According to r²SCAN, CsCl-type GaRu(221) surface has a work function Φ of 4.78 eV.

At the r2SCAN+rVV10 level, HgNa2Sn(10-11) surface (#194) shows a work function Φ of 2.85 eV.

At the r²SCAN level, Co2Pd13Th5(001) surface (#12) (non-spin-polarized) shows a work function Φ of 4.22 eV.

At the r²SCAN level, Fe3GeMn2(10-10) surface (#194) shows a work function Φ of 4.31 eV.

According to r²SCAN, D03 AlFe3(210) surface has a work function Φ of 4.31 eV.

According to r²SCAN, CuIrTh(101) surface (#62) has a work function Φ of 3.87 eV.

At the r²SCAN level, Ni2Y(10-11) surface (#194) (non-spin-polarized) shows a work function Φ of 2.87 eV.

At the PBEsol level, the (100) surface of NbMoFeRu3ZnSn (P4/nmm) shows a work function Φ of 4.58 eV.

At the r²SCAN level, Be4N4Zr(130) surface (#87) shows a work function Φ of 5.00 eV.

According to r²SCAN, CrNiSi4Y2(101) surface (#59) has a work function Φ of 3.28 eV.

At the r²SCAN level, HfMnSi(112) surface (#62) shows a work function Φ of 4.22 eV.

At the PBEsol level, the (100) surface of CoRhAs (Pnma) shows a work function Φ of 4.64 eV.

At the r²SCAN level, the (100) surface of PrNiGe3 (Cmmm) (no spin) shows a work function Φ of 4.05 eV.

At the r2SCAN+rVV10 level, AsSr2(0001) surface (#166) shows a work function Φ of 2.85 eV.

According to r²SCAN, the (010) surface of HfZn3 (Cmcm) has a work function Φ of 4.59 eV.

According to PBEsol, Co3Si(001) surface (#63) has a work function Φ of 4.97 eV.

According to r²SCAN, Mn2Te3(11-20) surface (#163) has a work function Φ of 5.11 eV.

According to r²SCAN, the (10-11) surface of Hf3O (R-3c) has a work function Φ of 3.23 eV.

At the r2SCAN+rVV10 level, Bi2Sb2Se3(10-11) surface (#166) shows a work function Φ of 4.64 eV.

At the r²SCAN level, AgBi2Cd2Na3O(013) surface (#71) shows a work function Φ of 3.07 eV.

At the r²SCAN level, MgPt(110) surface (#198) shows a work function Φ of 3.50 eV.

At the r²SCAN level, CoMn2Zn(210) surface (#136) shows a work function Φ of 3.93 eV.

According to r²SCAN, B20 NiSi(100) surface (#198) (non-spin-polarized) has a work function Φ of 4.74 eV. When NiSi (Pnma) is measured, the work function is 4.84 eV.

At the r²SCAN level, Fe3Si2Y(21-31) surface (#191) shows a work function Φ of 3.82 eV.